Simulation summary

Crystal & System & Method & Remark & Shortest F–W bond length to the surface [Å] & Longest adsorbate–surface F–W bond [Å] & z coordinate relative to the highest non-hydrogen atom of the slab without adsorbate [Å] \\
\hline
pristine tungsten (110) substrate & F atom (bonded to 2 W of the surface) of reacted SiF4 (split into F3Si (on W) and F (on W)), adsorbed at a surface density of 0.88 × 10¹⁴ per cm² & r2SCAN+rVV10 & other products may be lower & 2.12 & 2.14 & 1.7 \\